DFT results

According to harmonic transition-state theory on rev-vdW-DF2, the reaction Si2Cl6* → 2 SiCl3* on Ni-terminated δ-Ni2Si(100) (axes b < a < c) precovered with 1.9 PF3 per nm² (slab cell with a surface area of 1.05 nm²) (remark: this method missed its lab check on clean surfaces' barriers; close to its periodic image, so may depend on the cell's size; only an estimate, as no saddle converged) has a log10(k1/s⁻¹), forward step, T = 200 °C of 6.7, a log10(k1/s⁻¹), forward step, T = 300 °C of 7.7, a log10(k1/s⁻¹), forward step, T = 400 °C of 8.4 and a log₁₀(k_−1/s⁻¹), reverse step, per site with θ = 1 for each reacting adsorbate, T = 300 °C of -11.2.

At the HSE06 level, an Ag-on-Ti substitution in rhombohedral BaTiO3 shows a shortest Ag–O bond length, q = +1 of 1.99 Å, a silver displacement from the lattice site in the +1 charge state of 0.19 Å, a shortest Ag–O bond length, q = -1 of 2.12 Å, a silver displacement from the lattice site in the -1 charge state of 0.15 Å, a shortest Ag–O bond length, q = -2 of 2.14 Å and a silver displacement from the lattice site in the -2 charge state of 0.13 Å.

At the r2SCAN level, a Ga atom (bonded to 5 O; 3.73 Å from the defect) at interstitial H (charge -1; as a hydroxyl; nearest metals Ga at 2.4 Å, In at 2.6 Å, Ga at 2.7 Å, Ga at 2.8 Å and Ga at 3.1 Å) in indium gallium oxide (amorphous, 1 In per 2 Ga) (remark: such values missed their lab check; a learned potential made the glass; metals trap two of the electrons, and in HSE06 such forms are almost never as stable as charge +1; includes a lasting rearrangement of the glass) shows a C_Q (e²qQ/h) of ⁷¹Ga of -7.5 MHz and a quadrupole asymmetry parameter η of 0.65.

At the r2SCAN level, a Cr-on-Mg substitution in orthorhombic MgZnO2 (#26) (ordered alloy) shows a μ_Cr in the PAW sphere at defect charge state q = +1 of 2.56 μB and a μ_Cr in the PAW sphere at defect charge state q = 0 of 3.27 μB.

At the r2SCAN on HSE06 geometries level, the Y-vacancy pair (Y_Zr–V_O) in tetragonal ZrSiO4 (#141) (charge 0, spin 1/2, about Cs symmetry, nucleus: O with 1 Si at 1.62 Å, 1 Zr at 2.12 Å and 1 Y at 2.34 Å, 3.53 Å from the atom with the most spin, mean of 2 alike) (remark: this charge is never the stable one) shows a ¹⁷O quadrupole coupling constant of -2.98 MHz and a spin-up minus spin-down electron count in the atom's Voronoi cell of 0.019 electrons.

At the HSE06 level, the Au-Se pair (Au_Si–Se_Si) in diamond cubic Si (charge +1, spin 1, about C3v symmetry, nucleus: Si with 3 Si at 2.33 to 2.34 Å and 1 Au at 2.40 Å, 2.4 Å from the atom with the most spin, mean of 3 alike) (remark: the ground state is unsure; the isotropic part lacks core polarization) shows a smallest-magnitude principal value of the ²⁹Si hyperfine tensor of -30.4 MHz, a median-magnitude eigenvalue of A(²⁹Si) of -30.6 MHz and a ²⁹Si HF tensor principal value Aii (largest in magnitude) of -77.2 MHz.

At the transition-state theory with Eckart tunneling on ωB97M-V//ωB97X-D3(BJ) level, the gas-phase formation of MoO2F2 and HBr from MoO2BrF and HF by protonolysis (remark: this method missed its lab check on rates) shows a log10 of the per-collision reaction probability at 100 °C in the high-pressure limit of -10.1, a log10 of the per-collision reaction probability at 200 °C in the high-pressure limit of -8.8, a log10 of the per-collision reaction probability at 300 °C in the high-pressure limit of -8.0 and a log10 of the per-collision reaction probability at 400 °C in the high-pressure limit of -7.4.

At the r2SCAN with semicore states level, an O atom (bonded to 4 Zn at 1.93 to 2.07 Å) (the higher in coupling of 2 such) in indium zinc oxide (amorphous, 1 In per 3 Zn) (no defects, quench #5) (remark: such values missed their lab check; a learned potential made the glass) shows a nuclear quadrupole coupling constant C_Q of ¹⁷O of 1.97 MHz.

At the r2SCAN on HSE06 geometries level, the Y-H pair (Y_Zr–H_i) in baddeleyite (ZrO2) (charge -1, spin 1/2, about C1 symmetry, nucleus: Zr with 7 O at 2.05 to 2.29 Å, 5.7 Å from the atom with the most spin) (remark: this charge is never the stable one) shows a spin-up minus spin-down electron count in the atom's Voronoi cell of 0.009 electrons.

At the r2SCAN molecular dynamics level, a primary Hf recoil in HfO2 (m-phase baddeleyite, axes a < b < c, monoclinic angle 99°, bound to 7 O, 192-atom cell, 0 K, struck atom sent about 3° off [010], 38° away from pointing at a bonded neighbour, impact parameter 1.3 Å relative to the O atom 1.6 Å in front, one simulation at a recoil energy of 42.8 eV) shows a t(E_pot,max) of 115.0 fs, a distance of the primary knock-on atom (PKA) from its initial position when the potential energy is highest of 3.71 Å, a minimum Hf–Hf pair separation r_min attained in the simulation box of 2.17 Å, a d_min(Hf–O) reached in the cell of 1.66 Å and a minimum O–O pair separation r_min attained in the simulation box of 1.99 Å.

At the r2SCAN+rVV10//rev-vdW-DF2 level, the reaction SiCl4* → SiCl3* + Cl* on Si-terminated PtSi(011) (axes b < a < c) precovered with 5.1 Cl per nm² (1.58 nm² cell) (remark: not checked against measurements; the surface itself rearranges; the layer rearranges into a higher form than its reference, and a lower one may exist) shows a reaction energy E_rxn, non-interacting separate adsorbates of 1.33 eV.

According to rev-vdW-DF2, the reaction SiBr2I2* → SiBrI2* + Br* on Si-terminated Mo5Si3(110) (remark: not checked against measurements) has a reaction energy E_rxn, non-interacting separate adsorbates of -0.41 eV.